{"formula": "the gas-phase ion-pair formation e⁻ + SnMe2Br2 → SnMeBr2⁻ + CH3⁺ + e⁻", "xc": "B2GP-PLYP-D3(BJ)//ωB97X-D3(BJ)", "remark": "not checked against measurements", "reaction threshold energy from thermochemistry at 0 K [eV]": 9.38}
{"formula": "gas-phase dissociative electron attachment e⁻ + B(SiMe3)Cl2 → B(SiMe3)Cl + Cl⁻", "xc": "r2SCAN-D4//ωB97X-D3(BJ)", "remark": "not checked against measurements", "reaction threshold energy from thermochemistry at 0 K [eV]": 1.42}
{"formula": "gas-phase dissociative ionization e⁻ + SMe → H2CS + H⁺ + 2 e⁻", "case": "parent molecule: methanethiyl radical", "xc": "r2SCAN-D4//ωB97X-D3(BJ)", "remark": "not checked against measurements", "reaction threshold energy from thermochemistry at 0 K [eV]": 15.95}
{"formula": "gas-phase EI fragmentation SeBr4 + e⁻ → [SeBr3]⁺ + Br + 2e⁻", "xc": "r2SCAN-D4//ωB97X-D3(BJ)", "remark": "not checked against measurements", "reaction threshold energy from thermochemistry at 0 K [eV]": 9.34}